Formula	Case	Theory	Remark	¹⁷O quadrupolar coupling constant C_Q [MHz]
low-density non-crystalline InGaZnO4 (mass density 5.53 g/cm³)	O atom (bonded to 2 In and 1 Ga at 1.87 to 2.10 Å), quenched, defect-free, sample ID 4	HSE06 on r2SCAN geometries	such values missed their lab check; a learned potential made the glass	5.64